tetragonal Ga2Pt2FeMnTi2 (P-4m2, tetragonal)
functional: r²SCAN
imaginary dielectric function ε2 (interband only) at 3 eV: 16
imaginary dielectric function ε2 (interband only) at 5 eV: 11

monoclinic ordered Zr0.5Ti0.5O2 (P21/c, monoclinic)
functional: r²SCAN
electric field gradient Vzz at Zr: 9.62 ×10²¹ V/m²
electric field gradient asymmetry η at the zirconium nucleus: 0.49
absolute value of the nuclear quadrupole coupling constant of zirconium: 41.0 MHz
position of the highest-frequency peak in the zirconium NQR spectrum: 11.8 MHz
electric field gradient Vzz at Ti: -2.81 ×10²¹ V/m²
electric field gradient asymmetry η at the titanium nucleus: 0.83

orthorhombic Ag2Mg5Ba (Immm, orthorhombic)
functional: r²SCAN
optical dielectric constant (real part, 633 nm): -14
ε2 at 633 nm: 11

NiCmO3 (Pnma)
functional: r²SCAN+U
ΔHf: -2.35 eV per atom